Calculations on one Mo atom coadsorbed with 0.25 monolayer of N on Ru(0001) with PBEsol (remark: the same calculation in r2SCAN+rVV10 missed its lab check on metal adatoms; the added element's arrangement is assumed) yield an adsorption energy from the free atom (negative if bound) of -5.637 eV. With PBEsol, we obtain for a single Mo adatom on Cu(100) with Ge in a quarter of its top layer (remark: the same calculation in r2SCAN+rVV10 missed its lab check on metal adatoms; the adatom is metastable, as it's lower once it enters or rearranges the surface; the added element's arrangement is assumed) an adsorption energy from the free atom (negative if bound) of -3.066 eV.